Simulation summary

1. 3R-CaGe2: r2SCAN (remark: without LO-TO splitting) maximum zone-center phonon frequency (no LO-TO splitting) 238 1/cm
2. orthorhombic ordered Rb0.5Li0.5BH4 [Cmc21, orthorhombic]: r2SCAN (remark: has imaginary modes; without LO-TO splitting) maximum zone-center phonon frequency (no LO-TO splitting) 2457 1/cm